- 2H-AlN, Ta_Al defect, charge -1, spin 3/2, about Cs symmetry, nucleus: Al with 4 N at 1.82 to 1.90 Å, 3.21 Å from the atom with the most spin, mean of 2 alike: DFT-HSE06 (remark: sensitive to the k-mesh) quadrupole coupling constant CQ(²⁷Al) -3.71 MHz, asymmetry of the EFG tensor 0.73, net spin within the atom's Voronoi cell 0.023 electrons, integrated s spin density inside the atomic PAW sphere 0.006 electrons, net p-electron spin within the atom's projector augmented-wave sphere 0.008 electrons, Nd↑ − Nd↓ in the atom's PAW sphere 0.003 electrons